Calculated properties

At the DFT (r2SCAN) level, Ta on Ga's site in α-Ga2O3 in R-3c (charge +2) shows a distance from Ta to O (the 3 nearest O) of 1.91 Å, a stretching force constant between Ta and O (the 3 nearest O) of 16.1 eV/Å², a distance from Ta to O (the 4th to 6th nearest O) of 2.07 Å and a stretching force constant between Ta and O (the 4th to 6th nearest O) of 5.4 eV/Å². At the hybrid DFT (HSE06) level, tantalum incorporated on the gallium sublattice (TaGa) in zinc indium gallium oxide ZnInGaO4 in No. 160 (ordered structure, +2 charge state) (remark: its small supercell probably lowers the symmetry) shows a distance from Ta to O (the 3 nearest O) of 1.89 Å, a stretching force constant between Ta and O (the 3 nearest O) of 21.3 eV/Å², a distance from Ta to O (the 4th to 5th nearest O) of 1.97 Å and a stretching force constant between Ta and O (the 4th to 5th nearest O) of 9.7 eV/Å².